First-principles data

trigonal Ga3AlBa4Si4H4 (space group #156) by MACE-MPA-0 (machine-learned potential) → elastic constant C44 38.21 GPa, Poisson's ratio (Hill average) 0.226, longitudinal speed of sound in a polycrystal 4.567 km/s, transverse speed of sound in a polycrystal 2.717 km/s, elastic Debye temperature 325.2 K
rhombohedral AlGaAsSb (space group #160) by PET-OMat-S (machine-learned potential) → elastic constant C44 28.66 GPa, Poisson's ratio (Hill average) 0.252, Vickers hardness (empirical estimate) 4.673 GPa, longitudinal speed of sound in a polycrystal 4.552 km/s, transverse speed of sound in a polycrystal 2.622 km/s, elastic Debye temperature 288.7 K